| Formula | System | Functional | Remark | Result |
|---|---|---|---|---|
| substrate-free Hf0.5Zr0.5O2 film with a thickness of 7 cation layers, cut parallel to the (101) plane of the polar Pca21 crystal | polar axis along c, alternating Hf and Zr planes, clean surfaces | HSE06 on r2SCAN+rVV10 geometries | not checked against measurements | parent-crystal ΔE vs. bulk monoclinic (P21/c) 66.5 meV per cation; vacuum level difference between the polar faces (positive minus negative) -2.03 eV |
| vacuum-separated ZrO2 (100) slab containing 8 cation planes and constructed from the tetragonal structure (space group P42/nmc) | indexed to lattice parameters 3.6, 3.6 and 5.2 Å, both faces N-substituted, each with 1 × (2 N for 3 O) per 37 Å² cell | r2SCAN+rVV10 | not checked against measurements | parent-crystal ΔE vs. bulk monoclinic (P21/c) 60.9 meV per cation |
| substrate-free HfO2 film with a thickness of 8 cation layers, cut parallel to the (011) plane of the polar Pca21 crystal | bulk P along [001], HCl surface density of 3 per 37 Å² on each of the two faces | one-shot HSE06 on r2SCAN+rVV10 orbitals and geometries | not checked against measurements | parent-crystal ΔE vs. bulk monoclinic (P21/c) 71.9 meV per cation |